First-principles data

NbSiC$_{2}$ in Pmn2$_{1}$, no. 31, Va$_{\mathrm{Nb}}^{0}$, 32-atom supercell by vdW-DF-C09 -> density of states within about 0.4 eV of the Fermi energy 0.293 states/eV per atom
ScMnRh$_{6}$ in Pmmm, no. 47 by DFT (PBEsol) -> density of states within about 0.4 eV of the Fermi energy 1.086 states/eV per atom, largest local spin magnetic moment μ$_{spin}$ 2.943 μ_B
La$_{5}$Si$_{3}$O in Fmmm, no. 69, Va$_{\mathrm{La}}^{0}$ (17-fold site), 36-atom supercell by DFT (r2SCAN) -> density of states within about 0.4 eV of the Fermi energy 0.613 states/eV per atom
BaSr4Ca8 in C2/m by DFT (PBEsol) -> density of states within about 0.4 eV of the Fermi energy 1.334 states/eV per atom
MoIr$_{6}$Rh in P$\bar{6}$m2, no. 187 by optB88-vdW -> density of states within about 0.4 eV of the Fermi energy 1.014 states/eV per atom
BaAg$_{7}$Zn$_{5}$ in Cm, no. 8, Au$_{\mathrm{Ag}}$ (next to 6 Ag, 2 Ba and 4 Zn), substitution level 1/14 by DFT (r2SCAN) -> density of states within about 0.4 eV of the Fermi energy 0.351 states/eV per atom
TaPd$_{9}$Sb$_{2}$ in P4/mmm, no. 123 by r2SCAN+SOC -> density of states within about 0.4 eV of the Fermi energy 0.485 states/eV per atom
BaIrGa$_{6}$ in P4/mmm, no. 123, La$_{\mathrm{Ba}}$, substitution level 1/4 by r2SCAN+SOC -> density of states within about 0.4 eV of the Fermi energy 0.364 states/eV per atom
Pt2Cu5Ge in Pbam, neutral Ge vacancy, 32-atom cell by DFT (PBEsol) -> density of states within about 0.4 eV of the Fermi energy 0.304 states/eV per atom
Pd$_{25}$Ge$_{9}$ in P$\bar{3}$, no. 147, Sb$_{\mathrm{Ge}}$ (8-fold site), substitution level 1/9 by DFT-LDA -> density of states within about 0.4 eV of the Fermi energy 0.426 states/eV per atom
ScPd in Pm-3m by DFT (r2SCAN) -> density of states within about 0.4 eV of the Fermi energy 0.635 states/eV per atom
Ba2MgAg7 in P-4m2 by DFT (PBEsol) -> density of states within about 0.4 eV of the Fermi energy 0.421 states/eV per atom
ScSe$_{5}$ in Cmcm, no. 63 by TASK (remark: doubtful) -> density of states within about 0.4 eV of the Fermi energy 0.333 states/eV per atom
Heusler ZrAu2In in Fm-3m by DFT (r2SCAN) -> density of states within about 0.4 eV of the Fermi energy 0.332 states/eV per atom
Fe7PdB4 in Amm2, far pair by HSEsol -> density of states within about 0.4 eV of the Fermi energy 0.305 states/eV per atom, spin polarization around the Fermi energy -23.04 %, total spin moment per cell 36.87 μ_B, largest local spin magnetic moment μ$_{spin}$ 2.983 μ_B
La$_{2}$Ni$_{3}$GaGe$_{4}$ in P$\bar{4}$m2, no. 115 by r2SCAN+rVV10 -> density of states within about 0.4 eV of the Fermi energy 0.406 states/eV per atom
Ti$_{4}$ZnN$_{3}$ in P6$_{3}$/mmc, no. 194 by DFT (r2SCAN) -> density of states within about 0.4 eV of the Fermi energy 0.450 states/eV per atom
Y$_{2}$CuZnAs$_{2}$O$_{2}$ in P$\bar{4}$m2, no. 115, Ag$_{\mathrm{Zn}}$, substitution level 1/4 by r2SCAN+SOC -> density of states within about 0.4 eV of the Fermi energy 0.237 states/eV per atom
HfTi2In in P4/mmm by hybrid DFT (HSE06) -> density of states within about 0.4 eV of the Fermi energy 0.800 states/eV per atom
ordered Sn$_{0.3125}$Ge$_{0.6875}$ in P1, no. 1, Va$_{\mathrm{Ge}}^{0}$ (site 11 of 11), 48-atom supercell by DFT (PBEsol) (remark: doubtful) -> density of states within about 0.4 eV of the Fermi energy 0.185 states/eV per atom
Zr2PbO2 in I4/mmm by optB86b-vdW -> density of states within about 0.4 eV of the Fermi energy 0.468 states/eV per atom
MnPd$_{2}$Au$_{3}$Ni$_{6}$ in Pmm2, no. 25 by DFT (r2SCAN) -> density of states within about 0.4 eV of the Fermi energy 0.906 states/eV per atom, spin polarization around the Fermi energy -63.13 %, largest local spin magnetic moment μ$_{spin}$ 3.737 μ_B
Ti$_{2}$NbB$_{4}$ in Immm, no. 71, Sn$_{\mathrm{Nb}}$, substitution level 1/5 by MS-PBEl -> density of states within about 0.4 eV of the Fermi energy 0.277 states/eV per atom
cubic Ba2ScRuO6 in No. 225, Eu_Ba, 1/6 substitution by hybrid DFT (HSE06) (remark: not the ground state) -> density of states within about 0.4 eV of the Fermi energy 0.115 states/eV per atom, spin polarization around the Fermi energy -19.11 %, total spin moment per cell 15.6 μ_B, largest local spin magnetic moment μ$_{spin}$ 6.768 μ_B